| Crystal | Symmetry | Case | Method | Remark | Si-29 contact hyperfine constant [MHz] | Silicon-29 dipolar hyperfine coupling constant (A∥ − A$_{iso}$)/2 [MHz] |
|---|---|---|---|---|---|---|
| diamond cubic Si | Fd-3m | vanadium (V, which isn't a vacancy) on Si's site, charge -1, spin 1, about Td symmetry, nucleus: Si with 4 Si at 2.34 to 2.36 Å, 3.88 Å from the atom with the most spin, mean of 12 alike | DD-PBE0 on HSE06 geometries | the isotropic part lacks core polarization | -12.9 | -0.38 |
| 4H-CSi | P6$_{3}$mc | nickel replacing silicon, 4H polytype, charge -2, spin 1, on the hexagonal site of Si, about C3v symmetry, nucleus: Si with 4 C at 1.82 to 1.91 Å, 3.1 Å from the atom with the most spin, mean of 3 alike | hybrid DFT (HSE06) | the isotropic part lacks core polarization | 3.42 | -0.70 |